DFT results

Q: What does r²SCAN+rVV10 give for the reaction SiH4(g) → SiH3* + H* (dissociative adsorption) at the two atoms of one dimer (bare Si and bare Si) on clean Si(001) 2×1 (A = 2.36 nm² per surface cell)?
A: The Si-Si distance at the transition state (a bond that the reaction forms) is 2.80 Å, the H-Si distance at the transition state (a bond that the reaction forms) is 1.61 Å, the Si-H distance at the transition state (a bond that the reaction breaks) is 1.72 Å and the lower bound on the transition state's imaginary frequency is 170 cm-1.